Computed values

r2SCAN with HSE06 band edges gives interstitial lithium in YF3 (No. 176) (remark: further charges may be stable) a no. of unpaired electrons for defect charge +1 of 0.00 and a no. of unpaired electrons for defect charge 0 of 1.
r2SCAN with HSE06 band edges gives N on O's site in LaSbO4 (P21/c) (site 4e at 0.26 0.56 0.47) a no. of unpaired electrons for defect charge +1 of 0.00, a no. of unpaired electrons for defect charge 0 of 1 and a no. of unpaired electrons for defect charge -1 of 0.00.
r2SCAN with HSE06 band edges gives a substitutional beryllium impurity at the boron site in BaGa(BO3)F2 (No. 176) a no. of unpaired electrons for defect charge +1 of 2, a no. of unpaired electrons for defect charge 0 of 1 and a no. of unpaired electrons for defect charge -1 of 0.00.
r2SCAN with HSE06 band edges gives O vacancy in Lu(SeO3)F (P21/m) (site 2e at 0.08 0.25 0.47) (remark: further charges may be stable) a no. of unpaired electrons for defect charge +2 of 0.00, a no. of unpaired electrons for defect charge +1 of 1 and a no. of unpaired electrons for defect charge 0 of 0.00.
r2SCAN with HSE06 band edges predicts that a substitutional chlorine impurity at the oxygen site in beta-Li3TaO4 (No. 15) (8f site, fractional coordinates 0.06, 0.14, 0.62) (remark: further charges may be stable) has a no. of unpaired electrons for defect charge +1 of 0.00, a no. of unpaired electrons for defect charge 0 of 1 and a no. of unpaired electrons for defect charge -1 of 0.00.
r2SCAN with HSE06 band edges gives an oxygen monovacancy in Ruddlesden-Popper SrLa2Al2O7 (No. 139) (crystallographic site 2b, atomic coordinates (0, 0, 0.5)) (remark: further charges may be stable) a no. of unpaired electrons for defect charge +2 of 0.00, a no. of unpaired electrons for defect charge +1 of 1 and a no. of unpaired electrons for defect charge 0 of 0.00.
r2SCAN with HSE06 band edges predicts that a lithium self-interstitial in LiTaF6 (No. 148) (remark: further charges may be stable) has a no. of unpaired electrons for defect charge +1 of 0.00 and a no. of unpaired electrons for defect charge 0 of 1.
r2SCAN+rVV10 with HSE06 band edges gives a substitutional vanadium impurity at the yttrium site in YBiSe3 (No. 11) a no. of unpaired electrons for defect charge +1 of 1, a no. of unpaired electrons for defect charge 0 of 2 and a no. of unpaired electrons for defect charge -1 of 3.
r2SCAN with HSE06 band edges predicts that Li on Mg's site in MgSb2O4 (P42/mbc) (remark: further charges may be stable) has a no. of unpaired electrons for defect charge 0 of 1 and a no. of unpaired electrons for defect charge -1 of 0.00.
r2SCAN with HSE06 band edges predicts that Mg vacancy in Mg2(BO3)F (Pnma) (site 4c at 0.13 0.25 0.57) (remark: further charges may be stable) has a no. of unpaired electrons for defect charge -1 of 1 and a no. of unpaired electrons for defect charge -2 of 0.00.
r2SCAN with HSE06 band edges predicts that a copper antisite on the cadmium site in stannite-type Cu2CdSnS4 has a no. of unpaired electrons for defect charge 0 of 1 and a no. of unpaired electrons for defect charge -1 of 0.00.
r2SCAN with HSE06 band edges gives interstitial nitrogen in ZnInGaO4 (No. 160) (remark: further charges may be stable) a no. of unpaired electrons for defect charge +3 of 0.00, a no. of unpaired electrons for defect charge +1 of 2 and a no. of unpaired electrons for defect charge 0 of 1.
r2SCAN with HSE06 band edges predicts that a substitutional europium impurity at the zinc site in MgZn2S3 (No. 44) has a no. of unpaired electrons for defect charge +1 of 6 and a no. of unpaired electrons for defect charge 0 of 7.
r2SCAN with HSE06 band edges gives a substitutional nitrogen impurity at the oxygen site in SrWO4 (No. 125) a no. of unpaired electrons for defect charge +3 of 2, a no. of unpaired electrons for defect charge +2 of 1, a no. of unpaired electrons for defect charge +1 of 0.00, a no. of unpaired electrons for defect charge 0 of 1 and a no. of unpaired electrons for defect charge -1 of 0.00.
r2SCAN with HSE06 band edges gives H on O's site in monoclinic ZrO2 (P21/c) (site 4e at 0.43 0.17 0.66) a no. of unpaired electrons for defect charge +1 of 0.00, a no. of unpaired electrons for defect charge 0 of 1 and a no. of unpaired electrons for defect charge -1 of 0.00.
r2SCAN with HSE06 band edges predicts that an oxygen monovacancy in double perovskite Ba2MgMoO6 (remark: further charges may be stable) has a no. of unpaired electrons for defect charge +2 of 0.00 and a no. of unpaired electrons for defect charge +1 of 1.
r2SCAN with HSE06 band edges gives a tungsten monovacancy in Li4WO5 (No. 2) a no. of unpaired electrons for defect charge -5 of 1 and a no. of unpaired electrons for defect charge -6 of 0.00.
r2SCAN with HSE06 band edges predicts that a substitutional chlorine impurity at the sulfur site in sulvanite Cu3NbS4 (No. 215) has a no. of unpaired electrons for defect charge +1 of 0.00, a no. of unpaired electrons for defect charge 0 of 1 and a no. of unpaired electrons for defect charge -1 of 0.00.
r2SCAN+rVV10 with HSE06 band edges predicts that a tellurium antisite on the cadmium site in Cd3BeTe4 (No. 215) (remark: further charges may be stable) has a no. of unpaired electrons for defect charge +2 of 0.00, a no. of unpaired electrons for defect charge +1 of 1, a no. of unpaired electrons for defect charge 0 of 0.00 and a no. of unpaired electrons for defect charge -2 of 0.00.
r2SCAN+rVV10 with HSE06 band edges predicts that a selenium antisite on the zinc site in ordered ZnTe0.5Se0.5 (No. 156) (1b site (1/3, 2/3, 0.47)) (remark: further charges may be stable) has a no. of unpaired electrons for defect charge +2 of 0.00, a no. of unpaired electrons for defect charge +1 of 1, a no. of unpaired electrons for defect charge 0 of 0.00 and a no. of unpaired electrons for defect charge -2 of 0.00.
r2SCAN with HSE06 band edges gives Si on Al's site in Zn3GaAlSe6 (R3) a no. of unpaired electrons for defect charge +1 of 0.00, a no. of unpaired electrons for defect charge 0 of 1 and a no. of unpaired electrons for defect charge -1 of 0.00.
r2SCAN with HSE06 band edges gives interstitial Ni in BaNiO2 (Cmcm) a no. of unpaired electrons for defect charge +1 of 1, a no. of unpaired electrons for defect charge 0 of 4 and a no. of unpaired electrons for defect charge -3 of 5.
r2SCAN with HSE06 band edges gives a substitutional fluorine impurity at the tellurium site in ordered BeTe0.6Se0.4 (No. 119) (Wyckoff 4f, x = 0, y = 0.5, z = 0.64) a no. of unpaired electrons for defect charge +1 of 0.00, a no. of unpaired electrons for defect charge 0 of 1 and a no. of unpaired electrons for defect charge -1 of 0.00.
r2SCAN with HSE06 band edges gives a substitutional magnesium impurity at the sodium site in NaPbB5O9 (No. 14) (remark: further charges may be stable) a no. of unpaired electrons for defect charge +1 of 0.00 and a no. of unpaired electrons for defect charge 0 of 1.
r2SCAN with HSE06 band edges predicts that interstitial Sc in MgSc2S4 (Fd-3m) (remark: further charges may be stable) has a no. of unpaired electrons for defect charge +3 of 0.00, a no. of unpaired electrons for defect charge +2 of 1, a no. of unpaired electrons for defect charge +1 of 0.00 and a no. of unpaired electrons for defect charge 0 of 1.
r2SCAN with HSE06 band edges gives a nitrogen monovacancy in Mg3MoN4 (No. 31) (crystallographic site 4b, atomic coordinates (0.23, 0.68, 0.6)) (remark: further charges may be stable) a no. of unpaired electrons for defect charge +2 of 1, a no. of unpaired electrons for defect charge +1 of 0.00, a no. of unpaired electrons for defect charge 0 of 1 and a no. of unpaired electrons for defect charge -1 of 2.
r2SCAN with HSE06 band edges predicts that a strontium antisite on the scandium site in SrSc2S4 (No. 62) (4c site (0.06, 0.25, 0.39)) (remark: further charges may be stable) has a no. of unpaired electrons for defect charge 0 of 1 and a no. of unpaired electrons for defect charge -1 of 0.00.
r2SCAN with HSE06 band edges gives a substitutional niobium impurity at the hafnium site in LaCuHf2N4 (No. 63) a no. of unpaired electrons for defect charge +1 of 0.00, a no. of unpaired electrons for defect charge 0 of 1 and a no. of unpaired electrons for defect charge -1 of 0.00.
r2SCAN with HSE06 band edges gives Al on Zr's site in Sr2Zr7O16 (R-3) (site 18f at 0.0 0.37 0.89) a no. of unpaired electrons for defect charge +2 of 1, a no. of unpaired electrons for defect charge +1 of 0.00 and a no. of unpaired electrons for defect charge -1 of 0.00.
r2SCAN with HSE06 band edges predicts that a substitutional iron impurity at the lithium site in NaLi3SiO4 (No. 88) (16f site, fractional coordinates 0.0, 0.39, 0.32) has a no. of unpaired electrons for defect charge +2 of 5, a no. of unpaired electrons for defect charge +1 of 4, a no. of unpaired electrons for defect charge 0 of 3 and a no. of unpaired electrons for defect charge -1 of 2.
r2SCAN with HSE06 band edges predicts that an oxygen self-interstitial in BiBO3 (No. 14) (remark: further charges may be stable) has a no. of unpaired electrons for defect charge 0 of 0.00, a no. of unpaired electrons for defect charge -1 of 1 and a no. of unpaired electrons for defect charge -2 of 0.00.
r2SCAN with HSE06 band edges predicts that Cu on Mg's site in CuMg2InS4 (I-42m) (remark: further charges may be stable) has a no. of unpaired electrons for defect charge 0 of 1 and a no. of unpaired electrons for defect charge -1 of 0.00.